- Sc4Fe3Ru (Im-3m, No. 229): MACE-MPA-0 (machine-learned potential) V/N 16.0 A^3/atom
- Zn4SSeTe2 (Cm, No. 8), -1.5% [010] uniaxial strain: HSE06 calculated bandgap energy 1.28 eV
- Au2In2SnSb (R3m, No. 160): PET-OMAD-S (machine-learned potential) C44 7.39 GPa, ν (Hill average) 0.453, polycrystalline longitudinal sound velocity 2.812 km s⁻¹, polycrystalline transverse sound velocity 0.829 km s⁻¹, Debye temperature derived from elastic moduli 97.04 K
- Li3Rh6Si2Ge (Immm, No. 71): r²SCAN+rVV10 DOS within ~0.4 eV of EF 0.238 states/eV per atom, ΔH_mix relative to LiRh2Ge (Fm-3m) and LiRh2Si (Fm-3m) 2.218 meV per atom